DFT results

revPBE predicts that fcc elemental silver has an incompressibility of 78 GPa. Experimentally, it has a bulk modulus of 100 GPa (fcc).
PBEsol gives ferroelectric orthorhombic hafnium dioxide an incompressibility of 231 GPa. Measurements on HfO2 (PbCl2 type, Pnma) find a bulk modulus of 340 GPa.
r2SCAN gives face-centered cubic gold an incompressibility of 156 GPa. In experiments on Au (Fm-3m), the bulk modulus is 173.2 GPa (298 K, isothermal).
MACE-MPA-0 (machine-learned potential) predicts that RuRhCo2 (space group R-3m) has an incompressibility of 231 GPa.
PBEsol predicts that Al3P2Sb (space group P3m1, No. 156) has an incompressibility of 71 GPa.
PBE gives Ta2Zn2O7 (space group Fd-3m, No. 227) an incompressibility of 144 GPa.
r2SCAN predicts that fcc aluminium has an incompressibility of 93 GPa. In the lab, it shows a bulk modulus of 77 GPa (polycrystal, rolled).
PET-OMAD-S+D3(BJ) (machine-learned potential) predicts that In2TeSe (space group P63mc, No. 186) has an incompressibility of 32 GPa.